First-principles data

At the DFT-r2SCAN level, MoRu3 (Pmm2) shows an E_f of 0.0 eV per atom. At the r²SCAN-L level, Mg2TeH2 (I4/mmm) shows an E_f of -0.4 eV per atom.